Formula	Case	Method	Result
an isolated pair of neutral Cr and Sn atoms	lowest electronic state found, positive if the Sn end is positive	scalar-relativistic r2SCAN	dipole at 0.3 Å internuclear separation 1.84 D; dipole at 0.35 Å internuclear separation 2.12 D; dipole at 0.4 Å internuclear separation 1.48 D; dipole at 0.45 Å internuclear separation 0.15 D; dipole at 0.5 Å internuclear separation -3.73 D; dipole at 0.6 Å internuclear separation -2.73 D
gaseous ZrF3Cl	-	PBE0-D3(BJ)	μ 0.15 D; energy of the highest occupied molecular orbital -9.97 eV; calculated HOMO/LUMO gap, ΔEH-L 8.23 eV; ZPE correction to the electronic energy 19.3 kJ/mol; standard molar entropy at 298 K 345 J/(mol K); harmonic IR peak position of the most intense band 683 cm⁻¹
gaseous SnF2Cl2	name: dichlorodifluorotin	ωB97M-V without VV10//ωB97X-D3(BJ)	dipole moment μ 1.54 D
gaseous ZnMe(OiPr)	name: isopropoxo(methyl)zinc	ωB97M-V without VV10//ωB97X-D3(BJ)	dipole moment μ 1.27 D
an isolated pair of neutral Rb and Os atoms	lowest electronic state found, positive if the Os end is positive	scalar-relativistic r2SCAN	dipole at 2.4 Å internuclear separation -6.76 D; dipole at 2.6 Å internuclear separation -7.23 D
pair of neutral Kr and Ru atoms in vacuum	lowest-energy state found, μ > 0 for Ru(δ+) polarity	scalar-relativistic r2SCAN	dipole at 0.8 Å internuclear separation -1.05 D; dipole at 0.9 Å internuclear separation 0.31 D; dipole at 1 Å internuclear separation 0.64 D; dipole at 1.1 Å internuclear separation -0.49 D; dipole at 1.2 Å internuclear separation 0.12 D; dipole at 1.3 Å internuclear separation 0.37 D
gaseous [BMe2I]2	-	PBE0-D3(BJ)	μ 0.22 D; energy of the highest occupied molecular orbital -7.47 eV; calculated HOMO/LUMO gap, ΔEH-L 6.15 eV; ZPE correction to the electronic energy 412.6 kJ/mol; standard molar entropy at 298 K 471 J/(mol K); harmonic IR peak position of the most intense band 990 cm⁻¹
gaseous ZnHMe	-	PBE0-D3(BJ)	μ 0.49 D; energy of the highest occupied molecular orbital -7.56 eV; calculated HOMO/LUMO gap, ΔEH-L 7.21 eV; ZPE correction to the electronic energy 108.8 kJ/mol; standard molar entropy at 298 K 253 J/(mol K); harmonic IR peak position of the most intense band 1940 cm⁻¹